Crystal  Symmetry  Case  Method  ΔE vs. the undeformed cell [meV atom⁻¹]  Mean in-plane stress (negative in compression) [GPa]
Ti8SnGeN4O2  Imm2  -3.6% biaxial strain in the (001) plane  PET-MAD-S 1.6 (machine-learned potential)  31.04  -12.65